Calculated properties

Compound & Symmetry & Theory & Result \\
\hline
TlHSeO$_4$ & P2$_1$/m & r2SCAN & mean Bader effective charge Q$_B$ of Tl 0.88 e; mean Bader effective charge Q$_B$ of H 0.65 e; mean Bader effective charge Q$_B$ of Se 2.94 e; mean Bader effective charge Q$_B$ of O -1.12 e \\
Rb$_4$Nb$_2$Si$_8$O$_{23}$ & P$\bar{1}$ & r2SCAN & mean Bader effective charge Q$_B$ of Rb 0.90 e; mean Bader effective charge Q$_B$ of Nb 2.92 e; mean Bader effective charge Q$_B$ of Si 3.34 e; mean Bader effective charge Q$_B$ of O -1.57 e \\
NbMnGe & Pnma & r2SCAN & mean Bader effective charge Q$_B$ of Nb 0.98 e; mean Bader effective charge Q$_B$ of Mn 0.21 e; mean Bader effective charge Q$_B$ of Ge -1.19 e \\
ScHfRuIr & F$\bar{4}$3m & r2SCAN & mean Bader effective charge Q$_B$ of Sc 1.60 e; mean Bader effective charge Q$_B$ of Hf 1.68 e; mean Bader effective charge Q$_B$ of Ru -1.24 e; mean Bader effective charge Q$_B$ of Ir -2.04 e \\
Cs$_2$BaSn$_2$Se$_4$ & C2/m & r2SCAN+rVV10 & mean Bader effective charge Q$_B$ of Cs 0.78 e; mean Bader effective charge Q$_B$ of Ba 1.42 e; mean Bader effective charge Q$_B$ of Sn 0.72 e; mean Bader effective charge Q$_B$ of Se -1.10 e \\
Ba$_8$IrPdAu$_2$ & P2/m & r2SCAN & mean Bader effective charge Q$_B$ of Ba 0.91 e; mean Bader effective charge Q$_B$ of Ir -2.17 e; mean Bader effective charge Q$_B$ of Pd -1.76 e; mean Bader effective charge Q$_B$ of Au -1.69 e \\
C$_{18}$H$_{18}$Br$_2$N$_2$O$_2$ & P$\bar{1}$ & r2SCAN+rVV10 & mean Bader effective charge Q$_B$ of C 0.20 e; mean Bader effective charge Q$_B$ of H 0.10 e; mean Bader effective charge Q$_B$ of O -1.27 e; mean Bader effective charge Q$_B$ of N -1.34 e; mean Bader effective charge Q$_B$ of Br -0.10 e \\
La3YCo8P8 & P4/mmm & r2SCAN & mean Bader effective charge Q$_B$ of La 1.55 e; mean Bader effective charge Q$_B$ of Y 1.72 e; mean Bader effective charge Q$_B$ of Co 0.06 e; mean Bader effective charge Q$_B$ of P -0.86 e \\